First-principles data

We ran r²SCAN with HSE06 band edges on a vanadium-for-ruthenium substitution in ruthenium aluminum silicide (Ru3Al2Si3) (P-1) (Wyckoff position 2i (0.04, 0.29, 0.42), at the chemical potential limit that most favours the defect) (remark: further charges may be stable) and found that its formation energy with the Fermi level at midgap is 0.57 eV.
We ran r²SCAN on a neutral La vacancy in tetragonal LaOF (P4/nmm) (La-rich) and found that its defect formation enthalpy ΔHf is 13.01 eV.